- the gas-phase protolysis MoO(CH3O)2Cl2 + CH3OH → MoO(CH3O)3Cl + HCl: transition-state theory with Eckart tunneling on ωB97M-V//ωB97X-D3(BJ) (remark: this method missed its lab check on rates) log10 of the rate constant in cm³ molecule⁻¹ s⁻¹ (100 °C, high-pressure limit) -14.5, log10 of the rate constant in cm³ molecule⁻¹ s⁻¹ (200 °C, high-pressure limit) -14.5, log10 of the rate constant in cm³ molecule⁻¹ s⁻¹ (300 °C, high-pressure limit) -14.4, log10 of the rate constant in cm³ molecule⁻¹ s⁻¹ (400 °C, high-pressure limit) -14.4
- reaction of HfH$_{2}$(CH$_{3}$O)$_{2}$ with H$_{2}$ to form HfH$_{3}$(CH$_{3}$O) and CH$_{3}$OH in the gas phase: transition-state theory with Eckart tunneling on ωB97M-V//ωB97X-D3(BJ) (remark: this method missed its lab check on rates; in ωB97M-V at 300 °C it's limited by the products' separation, so only an upper bound) log10 of the rate constant in cm³ molecule⁻¹ s⁻¹ (100 °C, high-pressure limit) -35.5, log10 of the rate constant in cm³ molecule⁻¹ s⁻¹ (200 °C, high-pressure limit) -29.6, log10 of the rate constant in cm³ molecule⁻¹ s⁻¹ (300 °C, high-pressure limit) -26.0, log10 of the rate constant in cm³ molecule⁻¹ s⁻¹ (400 °C, high-pressure limit) -23.8
- ligand-exchange pathway from ZrF$_{4}$ + SiH$_{2}$Cl$_{2}$ to ZrHF$_{3}$ + SiHCl$_{2}$F in the gas phase: transition-state theory with Eckart tunneling on ωB97M-V//ωB97X-D3(BJ) (remark: not checked against measurements) log10 of the rate constant in cm³ molecule⁻¹ s⁻¹ (100 °C, high-pressure limit) -24.4, log10 of the rate constant in cm³ molecule⁻¹ s⁻¹ (200 °C, high-pressure limit) -22.4, log10 of the rate constant in cm³ molecule⁻¹ s⁻¹ (300 °C, high-pressure limit) -21.0, log10 of the rate constant in cm³ molecule⁻¹ s⁻¹ (400 °C, high-pressure limit) -20.0
- gas-phase abstraction Cu(P(CH3)3)(acac) + O → Cu(P(CH2)(CH3)2)(acac) + OH, acac: acetylacetonate: transition-state theory with Eckart tunneling on r2SCAN-D4//ωB97X-D3(BJ) (remark: not checked against measurements; in ωB97M-V at 300 °C it's limited by collisions, so only an upper bound; overstated, as the saddle lies below the reactants; the pair may be trapped as a complex) log10 of the rate constant in cm³ molecule⁻¹ s⁻¹ (100 °C, high-pressure limit) -9.2, log10 of the rate constant in cm³ molecule⁻¹ s⁻¹ (200 °C, high-pressure limit) -9.2, log10 of the rate constant in cm³ molecule⁻¹ s⁻¹ (300 °C, high-pressure limit) -9.2, log10 of the rate constant in cm³ molecule⁻¹ s⁻¹ (400 °C, high-pressure limit) -9.1
- gas-phase oxidative-addition pathway from IrH(CO)$_{3}$ + Si$_{2}$H$_{6}$ to IrH(SiH$_{3}$)$_{2}$(CO)$_{3}$: transition-state theory with Eckart tunneling on ωB97M-V//ωB97X-D3(BJ) (remark: this method missed its lab check on rates; may be far slower at low pressure) log10 of the rate constant in cm³ molecule⁻¹ s⁻¹ (100 °C, high-pressure limit) -16.9, log10 of the rate constant in cm³ molecule⁻¹ s⁻¹ (200 °C, high-pressure limit) -16.4, log10 of the rate constant in cm³ molecule⁻¹ s⁻¹ (300 °C, high-pressure limit) -16.1, log10 of the rate constant in cm³ molecule⁻¹ s⁻¹ (400 °C, high-pressure limit) -15.8
- abstraction reaction Ta(CH$_{3}$)$_{3}$Cl$_{2}$ + Br → Ta(CH$_{2}$)(CH$_{3}$)$_{2}$Cl$_{2}$ + HBr in the gas phase: transition-state theory with Eckart tunneling on PBE0-D3(BJ)//ωB97X-D3(BJ) (remark: not checked against measurements) log10 of the rate constant in cm³ molecule⁻¹ s⁻¹ (100 °C, high-pressure limit) -15.0, log10 of the rate constant in cm³ molecule⁻¹ s⁻¹ (200 °C, high-pressure limit) -14.2, log10 of the rate constant in cm³ molecule⁻¹ s⁻¹ (300 °C, high-pressure limit) -13.6, log10 of the rate constant in cm³ molecule⁻¹ s⁻¹ (400 °C, high-pressure limit) -13.1
- reaction of SiH$_{2}$Cl$_{2}$ with CH$_{3}$C(O)OH to form SiHCl$_{2}$OC(CH$_{3}$)(O) and H$_{2}$ in the gas phase: transition-state theory with Eckart tunneling on PBE0-D3(BJ)//ωB97X-D3(BJ) (remark: the same calculation in ωB97M-V missed its lab check on rates) log10 of the rate constant in cm³ molecule⁻¹ s⁻¹ (100 °C, high-pressure limit) -23.7, log10 of the rate constant in cm³ molecule⁻¹ s⁻¹ (200 °C, high-pressure limit) -22.0, log10 of the rate constant in cm³ molecule⁻¹ s⁻¹ (300 °C, high-pressure limit) -20.8, log10 of the rate constant in cm³ molecule⁻¹ s⁻¹ (400 °C, high-pressure limit) -19.9
- ligand-exchange pathway from BBr$_{3}$ + Al(CH$_{3}$)$_{2}$Cl to BBr$_{2}$Cl + Al(CH$_{3}$)$_{2}$Br in the gas phase: transition-state theory with Eckart tunneling on ωB97M-V//ωB97X-D3(BJ) (remark: not checked against measurements; overstated, as the saddle lies below the reactants) log10 of the rate constant in cm³ molecule⁻¹ s⁻¹ (100 °C, high-pressure limit) -12.5, log10 of the rate constant in cm³ molecule⁻¹ s⁻¹ (200 °C, high-pressure limit) -13.0, log10 of the rate constant in cm³ molecule⁻¹ s⁻¹ (300 °C, high-pressure limit) -13.4, log10 of the rate constant in cm³ molecule⁻¹ s⁻¹ (400 °C, high-pressure limit) -13.6
- gas-phase reaction WBr4F + HF → WBr3F2 + HBr: transition-state theory with Eckart tunneling on r2SCAN-D4//ωB97X-D3(BJ) (remark: the same calculation in ωB97M-V missed its lab check on rates; strong spin-orbit coupling is left out) log10 of the rate constant in cm³ molecule⁻¹ s⁻¹ (100 °C, high-pressure limit) -12.8, log10 of the rate constant in cm³ molecule⁻¹ s⁻¹ (200 °C, high-pressure limit) -12.8, log10 of the rate constant in cm³ molecule⁻¹ s⁻¹ (300 °C, high-pressure limit) -12.8, log10 of the rate constant in cm³ molecule⁻¹ s⁻¹ (400 °C, high-pressure limit) -12.8
- reaction of GeCl$_{4}$ with CH$_{3}$C(O)OH to form GeCl$_{3}$OC(CH$_{3}$)(O) and HCl in the gas phase: transition-state theory with Eckart tunneling on ωB97M-V//ωB97X-D3(BJ) (remark: this method missed its lab check on rates) log10 of the rate constant in cm³ molecule⁻¹ s⁻¹ (100 °C, high-pressure limit) -23.3, log10 of the rate constant in cm³ molecule⁻¹ s⁻¹ (200 °C, high-pressure limit) -21.5, log10 of the rate constant in cm³ molecule⁻¹ s⁻¹ (300 °C, high-pressure limit) -20.3, log10 of the rate constant in cm³ molecule⁻¹ s⁻¹ (400 °C, high-pressure limit) -19.4
- the gas-phase addition MoOCl3 + Si2H6 → Mo(SiH3O)(SiH3)Cl3: transition-state theory with Eckart tunneling on PBE0-D3(BJ)//ωB97X-D3(BJ) (ωB97X-V for some structures) (remark: not checked against measurements; may be far slower at low pressure) log10 of the rate constant in cm³ molecule⁻¹ s⁻¹ (100 °C, high-pressure limit) -25.4, log10 of the rate constant in cm³ molecule⁻¹ s⁻¹ (200 °C, high-pressure limit) -23.3, log10 of the rate constant in cm³ molecule⁻¹ s⁻¹ (300 °C, high-pressure limit) -21.8, log10 of the rate constant in cm³ molecule⁻¹ s⁻¹ (400 °C, high-pressure limit) -20.8
- gas-phase abstraction Ti(N(CH3)2)2Cl2 + OH → Ti(CH3NCH2)(N(CH3)2)Cl2 + H2O: transition-state theory with Eckart tunneling on PBE0-D3(BJ)//ωB97X-D3(BJ) (remark: not checked against measurements; in ωB97M-V at 300 °C it's limited by collisions, so only an upper bound; overstated, as the saddle lies below the reactants) log10 of the rate constant in cm³ molecule⁻¹ s⁻¹ (100 °C, high-pressure limit) -9.3, log10 of the rate constant in cm³ molecule⁻¹ s⁻¹ (200 °C, high-pressure limit) -9.2, log10 of the rate constant in cm³ molecule⁻¹ s⁻¹ (300 °C, high-pressure limit) -9.2, log10 of the rate constant in cm³ molecule⁻¹ s⁻¹ (400 °C, high-pressure limit) -9.1
- the gas-phase ligand exchange Ga(CH3)3 + Si(CH3)3(N(CH3)2) → Ga(N(CH3)2)(CH3)2 + Si(CH3)4: transition-state theory with Eckart tunneling on PW6B95-D3(BJ)//ωB97X-D3(BJ) (remark: not checked against measurements) log10 of the rate constant in cm³ molecule⁻¹ s⁻¹ (100 °C, high-pressure limit) -33.0, log10 of the rate constant in cm³ molecule⁻¹ s⁻¹ (200 °C, high-pressure limit) -29.7, log10 of the rate constant in cm³ molecule⁻¹ s⁻¹ (300 °C, high-pressure limit) -27.5, log10 of the rate constant in cm³ molecule⁻¹ s⁻¹ (400 °C, high-pressure limit) -25.9
- the gas-phase protolysis WH2Cp2 + PH3 → WH2(PH2)Cp + CpH: transition-state theory with Eckart tunneling on PW6B95-D3(BJ)//ωB97X-D3(BJ) (remark: the same calculation in ωB97M-V missed its lab check on rates) log10 of the rate constant in cm³ molecule⁻¹ s⁻¹ (100 °C, high-pressure limit) -40.9, log10 of the rate constant in cm³ molecule⁻¹ s⁻¹ (200 °C, high-pressure limit) -34.7, log10 of the rate constant in cm³ molecule⁻¹ s⁻¹ (300 °C, high-pressure limit) -31.0, log10 of the rate constant in cm³ molecule⁻¹ s⁻¹ (400 °C, high-pressure limit) -28.3
- gas-phase abstraction Rh(EtCp)(chd) + H → Rh(cyclo[CH2CHCHCHCHCH])(EtCp) + H2, chd: 1,3-cyclohexadiene: transition-state theory with Eckart tunneling on ωB97M-V//ωB97X-D3(BJ) (remark: not checked against measurements) log10 of the rate constant in cm³ molecule⁻¹ s⁻¹ (100 °C, high-pressure limit) -12.7, log10 of the rate constant in cm³ molecule⁻¹ s⁻¹ (200 °C, high-pressure limit) -12.3, log10 of the rate constant in cm³ molecule⁻¹ s⁻¹ (300 °C, high-pressure limit) -12.0, log10 of the rate constant in cm³ molecule⁻¹ s⁻¹ (400 °C, high-pressure limit) -11.8
- gas-phase reaction Mo((CH$_{3}$)$_{3}$CN)2(N(CH$_{3}$)$_{2}$)2 + SiH$_{4}$ ⟶ Mo((CH$_{3}$)$_{3}$CNH)((CH$_{3}$)$_{3}$CN)(N(CH$_{3}$)$_{2}$)2(SiH$_{3}$), an addition: transition-state theory with Eckart tunneling on PBE0-D3(BJ)//ωB97X-D3(BJ) (remark: not checked against measurements; may be far slower at low pressure) log10 of the rate constant in cm³ molecule⁻¹ s⁻¹ (100 °C, high-pressure limit) -35.7, log10 of the rate constant in cm³ molecule⁻¹ s⁻¹ (200 °C, high-pressure limit) -31.0, log10 of the rate constant in cm³ molecule⁻¹ s⁻¹ (300 °C, high-pressure limit) -27.9, log10 of the rate constant in cm³ molecule⁻¹ s⁻¹ (400 °C, high-pressure limit) -25.7
- the gas-phase ligand exchange SiH3OCH3 + BH3 → SiH4 + BH2OCH3: transition-state theory with Eckart tunneling on PW6B95-D3(BJ)//ωB97X-D3(BJ) (remark: not checked against measurements; overstated, as the saddle lies below the reactants) log10 of the rate constant in cm³ molecule⁻¹ s⁻¹ (100 °C, high-pressure limit) -11.9, log10 of the rate constant in cm³ molecule⁻¹ s⁻¹ (200 °C, high-pressure limit) -12.3, log10 of the rate constant in cm³ molecule⁻¹ s⁻¹ (300 °C, high-pressure limit) -12.5, log10 of the rate constant in cm³ molecule⁻¹ s⁻¹ (400 °C, high-pressure limit) -12.7
- gas-phase addition Mo((CH3)3CN)2(N(CH3)2)2 + SiH4 → MoH(SiH3NC(CH3)3)((CH3)3CN)(N(CH3)2)2: transition-state theory with Eckart tunneling on ωB97M-V//ωB97X-D3(BJ) (remark: not checked against measurements; part of the path wasn't followed, so the barrier may be higher; may be far slower at low pressure) log10 of the rate constant in cm³ molecule⁻¹ s⁻¹ (100 °C, high-pressure limit) -26.6, log10 of the rate constant in cm³ molecule⁻¹ s⁻¹ (200 °C, high-pressure limit) -24.2, log10 of the rate constant in cm³ molecule⁻¹ s⁻¹ (300 °C, high-pressure limit) -22.6, log10 of the rate constant in cm³ molecule⁻¹ s⁻¹ (400 °C, high-pressure limit) -21.4
- reaction of TaClF$_{4}$ with HCl to form TaCl$_{2}$F$_{3}$ and HF in the gas phase: transition-state theory with Eckart tunneling on PW6B95-D3(BJ)//ωB97X-D3(BJ) (remark: the same calculation in ωB97M-V missed its lab check on rates) log10 of the rate constant in cm³ molecule⁻¹ s⁻¹ (100 °C, high-pressure limit) -17.0, log10 of the rate constant in cm³ molecule⁻¹ s⁻¹ (200 °C, high-pressure limit) -16.2, log10 of the rate constant in cm³ molecule⁻¹ s⁻¹ (300 °C, high-pressure limit) -15.7, log10 of the rate constant in cm³ molecule⁻¹ s⁻¹ (400 °C, high-pressure limit) -15.3
- the gas-phase protolysis Cu(dmap)2 + CH3CH(CH3)OH → Cu(CH3CH(CH3)O)(dmap) + Hdmap, Hdmap: 1-dimethylamino-2-propanol, dmap: 1-dimethylamino-2-propoxide: transition-state theory with Eckart tunneling on PBE0-D3(BJ)//ωB97X-D3(BJ) (remark: the same calculation in ωB97M-V missed its lab check on rates; in ωB97M-V at 300 °C it's limited by the products' separation, so only an upper bound; overstated, as the saddle lies below the reactants) log10 of the rate constant in cm³ molecule⁻¹ s⁻¹ (100 °C, high-pressure limit) -19.3, log10 of the rate constant in cm³ molecule⁻¹ s⁻¹ (200 °C, high-pressure limit) -17.0, log10 of the rate constant in cm³ molecule⁻¹ s⁻¹ (300 °C, high-pressure limit) -15.8, log10 of the rate constant in cm³ molecule⁻¹ s⁻¹ (400 °C, high-pressure limit) -15.7
- ligand-exchange pathway from SnH(CH$_{3}$)$_{3}$ + BH$_{3}$ to SnH$_{2}$(CH$_{3}$)$_{2}$ + BH$_{2}$CH$_{3}$ in the gas phase: transition-state theory with Eckart tunneling on PW6B95-D3(BJ)//ωB97X-D3(BJ) (remark: not checked against measurements) log10 of the rate constant in cm³ molecule⁻¹ s⁻¹ (100 °C, high-pressure limit) -16.2, log10 of the rate constant in cm³ molecule⁻¹ s⁻¹ (200 °C, high-pressure limit) -15.5, log10 of the rate constant in cm³ molecule⁻¹ s⁻¹ (300 °C, high-pressure limit) -15.0, log10 of the rate constant in cm³ molecule⁻¹ s⁻¹ (400 °C, high-pressure limit) -14.7
- the gas-phase protolysis Nb(CH3)3Cl2 + HI → Nb(CH3)2Cl2I + CH4: transition-state theory with Eckart tunneling on PW6B95-D3(BJ)//ωB97X-D3(BJ) (remark: the same calculation in ωB97M-V missed its lab check on rates) log10 of the rate constant in cm³ molecule⁻¹ s⁻¹ (100 °C, high-pressure limit) -18.7, log10 of the rate constant in cm³ molecule⁻¹ s⁻¹ (200 °C, high-pressure limit) -17.6, log10 of the rate constant in cm³ molecule⁻¹ s⁻¹ (300 °C, high-pressure limit) -16.8, log10 of the rate constant in cm³ molecule⁻¹ s⁻¹ (400 °C, high-pressure limit) -16.3
- bimolecular gas-phase insertion step SiF$_{2}$ + MoOCl$_{3}$ → MoO(SiClF$_{2}$)Cl$_{2}$: transition-state theory with Eckart tunneling on ωB97M-V//ωB97X-D3(BJ) (remark: this method missed its lab check on rates; in ωB97M-V at 300 °C it's limited by collisions, so only an upper bound; overstated, as the saddle lies below the reactants; may be far slower at low pressure) log10 of the rate constant in cm³ molecule⁻¹ s⁻¹ (100 °C, high-pressure limit) -9.5, log10 of the rate constant in cm³ molecule⁻¹ s⁻¹ (200 °C, high-pressure limit) -9.5, log10 of the rate constant in cm³ molecule⁻¹ s⁻¹ (300 °C, high-pressure limit) -9.4, log10 of the rate constant in cm³ molecule⁻¹ s⁻¹ (400 °C, high-pressure limit) -9.4
- reaction of MoBr$_{4}$ with SiHCl$_{3}$ to form Mo(SiCl$_{3}$)Br$_{3}$ and HBr in the gas phase: transition-state theory with Eckart tunneling on PBE0-D3(BJ)//ωB97X-D3(BJ) (ωB97X-V for some structures) (remark: not checked against measurements) log10 of the rate constant in cm³ molecule⁻¹ s⁻¹ (100 °C, high-pressure limit) -31.5, log10 of the rate constant in cm³ molecule⁻¹ s⁻¹ (200 °C, high-pressure limit) -27.9, log10 of the rate constant in cm³ molecule⁻¹ s⁻¹ (300 °C, high-pressure limit) -25.5, log10 of the rate constant in cm³ molecule⁻¹ s⁻¹ (400 °C, high-pressure limit) -23.8
- reaction of WO(CH$_{3}$O)$_{2}$Cl$_{2}$ with CH$_{3}$OH to form WO(CH$_{3}$O)$_{3}$Cl and HCl in the gas phase: transition-state theory with Eckart tunneling on PW6B95-D3(BJ)//ωB97X-D3(BJ) (remark: the same calculation in ωB97M-V missed its lab check on rates; overstated, as the saddle lies below the reactants) log10 of the rate constant in cm³ molecule⁻¹ s⁻¹ (100 °C, high-pressure limit) -14.3, log10 of the rate constant in cm³ molecule⁻¹ s⁻¹ (200 °C, high-pressure limit) -14.3, log10 of the rate constant in cm³ molecule⁻¹ s⁻¹ (300 °C, high-pressure limit) -14.3, log10 of the rate constant in cm³ molecule⁻¹ s⁻¹ (400 °C, high-pressure limit) -14.3
- abstraction reaction Hf(CH$_{3}$O)$_{4}$ + O → Hf(CH$_{3}$O)$_{3}$(HCHO) + OH in the gas phase: transition-state theory with Eckart tunneling on r2SCAN-D4//ωB97X-D3(BJ) (remark: not checked against measurements; overstated, as the saddle lies below the reactants) log10 of the rate constant in cm³ molecule⁻¹ s⁻¹ (100 °C, high-pressure limit) -9.2, log10 of the rate constant in cm³ molecule⁻¹ s⁻¹ (200 °C, high-pressure limit) -9.2, log10 of the rate constant in cm³ molecule⁻¹ s⁻¹ (300 °C, high-pressure limit) -9.2, log10 of the rate constant in cm³ molecule⁻¹ s⁻¹ (400 °C, high-pressure limit) -9.1
- the gas-phase protolysis AlH(CH3)2 + CH3C(O)OH → AlH(CH3C(O)O)(CH3) + CH4: transition-state theory with Eckart tunneling on r2SCAN-D4//ωB97X-D3(BJ) (remark: the same calculation in ωB97M-V missed its lab check on rates; in ωB97M-V at 300 °C it's limited by collisions, so only an upper bound; overstated, as the saddle lies below the reactants) log10 of the rate constant in cm³ molecule⁻¹ s⁻¹ (100 °C, high-pressure limit) -9.4, log10 of the rate constant in cm³ molecule⁻¹ s⁻¹ (200 °C, high-pressure limit) -9.3, log10 of the rate constant in cm³ molecule⁻¹ s⁻¹ (300 °C, high-pressure limit) -9.3, log10 of the rate constant in cm³ molecule⁻¹ s⁻¹ (400 °C, high-pressure limit) -9.3
- gas-phase silylation Co(Me-amd)2 + Si2H6 → Co(Me-amd)(SiH3) + SiH3N(C(CH3)(NCH3))(CH3), Me-amd: N,N'-dimethylacetamidinate: transition-state theory with Eckart tunneling on ωB97M-V//ωB97X-D3(BJ) (remark: not checked against measurements) log10 of the rate constant in cm³ molecule⁻¹ s⁻¹ (100 °C, high-pressure limit) -20.8, log10 of the rate constant in cm³ molecule⁻¹ s⁻¹ (200 °C, high-pressure limit) -19.7, log10 of the rate constant in cm³ molecule⁻¹ s⁻¹ (300 °C, high-pressure limit) -19.0, log10 of the rate constant in cm³ molecule⁻¹ s⁻¹ (400 °C, high-pressure limit) -18.4
- the gas-phase ligand exchange Ru(C2H5)Cp(CO)2 + BCl3 → RuCpCl(CO)2 + BCl2CH2CH3: transition-state theory with Eckart tunneling on ωB97M-V//ωB97X-D3(BJ) (remark: not checked against measurements) log10 of the rate constant in cm³ molecule⁻¹ s⁻¹ (100 °C, high-pressure limit) -20.0, log10 of the rate constant in cm³ molecule⁻¹ s⁻¹ (200 °C, high-pressure limit) -19.1, log10 of the rate constant in cm³ molecule⁻¹ s⁻¹ (300 °C, high-pressure limit) -18.4, log10 of the rate constant in cm³ molecule⁻¹ s⁻¹ (400 °C, high-pressure limit) -17.9
- Pt(CH$_{3}$)$_{2}$(cod) + SiHCl$_{3}$ → Pt(SiCl$_{3}$)(CH$_{3}$)(cod) + CH$_{4}$ (silylation, gas phase), cod: 1,5-cyclooctadiene: transition-state theory with Eckart tunneling on ωB97M-V//ωB97X-D3(BJ) (remark: not checked against measurements) log10 of the rate constant in cm³ molecule⁻¹ s⁻¹ (100 °C, high-pressure limit) -24.3, log10 of the rate constant in cm³ molecule⁻¹ s⁻¹ (200 °C, high-pressure limit) -22.5, log10 of the rate constant in cm³ molecule⁻¹ s⁻¹ (300 °C, high-pressure limit) -21.4, log10 of the rate constant in cm³ molecule⁻¹ s⁻¹ (400 °C, high-pressure limit) -20.6
- the gas-phase oxidative addition Ir(Me-amd)(CO)2 + CH3CH2I → Ir(Me-amd)(C2H5)I(CO)2, Me-amd: N,N'-dimethylacetamidinate: transition-state theory with Eckart tunneling on r2SCAN-D4//ωB97X-D3(BJ) (remark: the same calculation in ωB97M-V missed its lab check on rates; may be far slower at low pressure; backside and radical paths weren't searched) log10 of the rate constant in cm³ molecule⁻¹ s⁻¹ (100 °C, high-pressure limit) -35.2, log10 of the rate constant in cm³ molecule⁻¹ s⁻¹ (200 °C, high-pressure limit) -31.1, log10 of the rate constant in cm³ molecule⁻¹ s⁻¹ (300 °C, high-pressure limit) -28.3, log10 of the rate constant in cm³ molecule⁻¹ s⁻¹ (400 °C, high-pressure limit) -26.4
- reaction of Ta(CH$_{3}$)Cl$_{2}$I$_{2}$ with HI to form TaCl$_{2}$I$_{3}$ and CH$_{4}$ in the gas phase: transition-state theory with Eckart tunneling on ωB97M-V//ωB97X-D3(BJ) (remark: this method missed its lab check on rates) log10 of the rate constant in cm³ molecule⁻¹ s⁻¹ (100 °C, high-pressure limit) -20.7, log10 of the rate constant in cm³ molecule⁻¹ s⁻¹ (200 °C, high-pressure limit) -19.4, log10 of the rate constant in cm³ molecule⁻¹ s⁻¹ (300 °C, high-pressure limit) -18.5, log10 of the rate constant in cm³ molecule⁻¹ s⁻¹ (400 °C, high-pressure limit) -17.9